Computed values

formula, space group, case, theory, share of the ballistic conductance (on the adsorbed N) [%], "share of the ballistic conductance (layer 1 from the top, W) [%]", "share of the ballistic conductance (layer 2 from the top, C) [%]", "share of the ballistic conductance (layer 3 from the top, W) [%]", "share of the ballistic conductance (layer 4 from the top, C) [%]", "share of the ballistic conductance (layer 5 from the top, W) [%]"
WC, P-6m2, "free-standing 1.28 nm thick (0001) film, 9 atomic layers, both faces W-terminated, with 6.8 N atoms/nm² adsorbed in an ordered layer on the top face, 300 K, current along [11-20], by projection on atomic spheres", r2SCAN meta-GGA, 6.4, 30.2, 2.7, 10.3, 1.4, 9.2